Compound, Method, Remark, Interfacial work of separation [J m-2]
"germanium monosulfide (001) covered by gold(111), fit 4", r²SCAN+rVV10, this method failed a lab check: work of separation, 0.741